We ran transition-state theory on ωB97M-V//r2SCAN+rVV10 on the reaction O-[C6H15Si]* + HfCp(NMe2)3 → O-Hf(C5H5)(NMe2)2* + [C6H15Si]NMe2 (HfCp(NMe2)3 = (cyclopentadienyl)tris(dimethylamido)hafnium) at a full inhibitor layer of butyl(dimethylamino)dimethylsilane (bound by SiMe2(nBu)(NMe2) + H* → SiC6H15* + C2H7N; 2.5 per nm²) on amorphous HfO2 with 6.7 OH per nm² (1.19 nm² cell, gas at 10 Pa) (remark: not checked against measurements; from a constrained structure, not a true saddle; one patch of a glass that a learned potential made; with estimated vibrations) and found that its Arrhenius activation energy Ea with the adsorbed state as initial state, T = 250 °C is 4.08 eV, its log10 of the rate constant from the adsorbed state in s⁻¹ at 250 °C is -31.3 and its log10 of the fraction of impinging molecules that react at 250 °C is -43.0.

When the reaction O-H* + Mo(cht)(CO)3 → O-Mo(CO)3(cht·H)* (Mo(cht)(CO)3 = tricarbonyl(cycloheptatriene)molybdenum) on (0001) surface of β-Si3N4 with 6.0 OH and 6.0 NH groups per square nanometre (1.50 nm² cell, gas at 10 Pa) is calculated with transition-state theory on rev-vdW-DF2//r2SCAN+rVV10 (remark: this method missed its lab check on sticking probabilities; the slab has a lower form; with estimated vibrations), the Arrhenius activation energy Ea with the adsorbed state as initial state, T = 250 °C is 1.17 eV, the log10 of the rate constant from the adsorbed state in s⁻¹ at 250 °C is 0.4, the log10 of the rate constant of the reverse reaction in s⁻¹ at 250 °C is 3.7 and the log10 of the forward turnover frequency in s⁻¹ at 250 °C, neglecting the reverse reaction is -8.4.

We ran transition-state theory on HSE06-D3(BJ)//r2SCAN+rVV10 on the reaction OH* + nPrCOOH → C4H7O2* + H2O (nPrCOOH = butanoic acid) on amorphous SiO2 surface with an OH density of 4.1 nm⁻² (1.45 nm² cell, gas at 10 Pa) (remark: r2SCAN+rVV10 missed its lab check on sticking probabilities; one patch of a glass that a learned potential made; the slab has a lower form) and found that its Arrhenius activation energy Ea with the adsorbed state as initial state, T = 250 °C is 1.06 eV, its log10 of the rate constant from the adsorbed state in s⁻¹ at 250 °C is 2.4, its log10 of the rate constant of the reverse reaction in s⁻¹ at 250 °C is 7.3 and its log10 of the fraction of impinging molecules that react at 250 °C is -4.1.

When the reaction [C4H9S]* + W(CO)6 → [C4H9S]W(CO)5* + CO at a full inhibitor layer of butanethiol (bound by BuSH → C4H9S* + ½ H2; 5.6 per nm²) on clean TiN(100) (1.78 nm² cell, gas at 10 Pa) is calculated with transition-state theory on r2SCAN+rVV10 (remark: not checked against measurements; from a constrained structure, not a true saddle; its electronic state is in doubt; the reference layer relaxed to a lower form; with estimated vibrations), the Arrhenius activation energy Ea with the adsorbed state as initial state, T = 250 °C is 4.98 eV, the log10 of the prefactor of the reaction from the adsorbed state in s⁻¹ at 250 °C is 10.8 and the log10 of the rate constant from the adsorbed state in s⁻¹ at 250 °C is -37.2.

When the reaction OH* + FC6H4NH2 → C6H5FN* + H2O on amorphous Al2O3 surface with an OH density of 7.2 nm⁻² (1.11 nm² cell, gas at 10 Pa) is calculated with transition-state theory on rev-vdW-DF2//r2SCAN+rVV10 (remark: this method missed its lab check on sticking probabilities; one patch of a glass that a learned potential made; the slab has a lower form), the Arrhenius activation energy Ea with the adsorbed state as initial state, T = 250 °C is 1.38 eV, the log10 of the rate constant from the adsorbed state in s⁻¹ at 250 °C is -0.9, the log10 of the rate constant of the reverse reaction in s⁻¹ at 250 °C is 8.5 and the log10 of the fraction of impinging molecules that react at 250 °C is -8.1.

When the reaction AlMe2(OiPr) → AlMe(OiPr)* + Me* (AlMe2(OiPr) = isopropoxodimethylaluminium) at a full inhibitor layer of butanethiol (bound by BuSH → C4H9S* + ½ H2; 5.7 per nm²), less one molecule per cell, on bare Ru(0001) (1.57 nm² cell, gas at 10 Pa) is calculated with transition-state theory on rev-vdW-DF2//r2SCAN+rVV10 (remark: not checked against measurements; from a constrained structure, not a true saddle; the top may be a constrained point on the way into the layer; with estimated vibrations), the Arrhenius activation energy Ea with the adsorbed state as initial state, T = 250 °C is 0.36 eV, the log10 of the rate constant from the adsorbed state in s⁻¹ at 250 °C is 8.6, the log10 of the rate constant of the reverse reaction in s⁻¹ at 250 °C is 4.1 and the log10 of the forward turnover frequency in s⁻¹ at 250 °C, neglecting the reverse reaction is -1.0.

When the reaction OH* + BuPO3H2 → O2P(OH)Bu* + H2O (BuPO3H2 = butylphosphonic acid) on Cu2O(100) with 5.6 bridging OH/nm² (model of native copper oxide) (1.43 nm² cell, gas at 10 Pa) is calculated with transition-state theory on r2SCAN+rVV10 (remark: this method missed its lab check on sticking probabilities), the Arrhenius activation energy Ea with the adsorbed state as initial state, T = 250 °C is 0.41 eV, the log10 of the prefactor of the reaction from the adsorbed state in s⁻¹ at 250 °C is 12.9, the log10 of the rate constant from the adsorbed state in s⁻¹ at 250 °C is 9.0, the log10 of the rate constant of the reverse reaction in s⁻¹ at 250 °C is 13.0 and the log10 of the fraction of impinging molecules that react at 250 °C is 0.0.

We ran transition-state theory on rev-vdW-DF2//r2SCAN+rVV10 on the reaction Hf(NMe2)4 → C8H23HfN4* + H* (by C-H scission; Hf(NMe2)4 = tetrakis(dimethylamido)hafnium) at a full inhibitor layer of diethyl sulfide (bound by Et2S → C4H9S* + ½ H2; 2.7 per nm²) on bare Cu(111) (1.48 nm² cell, gas at 10 Pa) (remark: not checked against measurements; the inhibitors move aside, over an unknown barrier; with estimated vibrations) and found that its Arrhenius activation energy Ea with the adsorbed state as initial state, T = 250 °C is 1.67 eV, its log10 of the rate constant from the adsorbed state in s⁻¹ at 250 °C is -6.2 and its log10 of the fraction of impinging molecules that react at 250 °C is -20.2.